Calculated properties

When a vacant Ti site (Va_{Ti}) in rutile TiO2 (charge -3, spin 1/2, about C1 symmetry, nucleus: Ti with 6 O at 1.86 to 2.11 Å, 3.2 Å from the atom with the most spin) is calculated with DD-PBE0 on HSE06 geometries (remark: this charge is never the stable one), the A_iso(⁴⁷Ti) is 0.79 MHz, the axial component of the ⁴⁷Ti hyperfine tensor, (A∥ − a_iso)/2 is -0.15 MHz, the ⁴⁷Ti quadrupolar coupling constant is -14.2 MHz and the net spin within the atom's Voronoi cell is -0.001 electrons.